DFT results

PET-OMat-S (machine-learned potential) gives CsTl₄I₅ (Immm) a cell volume per atom of 48 Å³ per atom.